Simulation summary

Ta$_{3}$Nb$_{3}$P$_{2}$N$_{4}$ (space group P1) by PBE → formation energy referenced to the C2 phases of TaNbP$_{2}$ and TaNbN$_{2}$ 289.0 meV atom⁻¹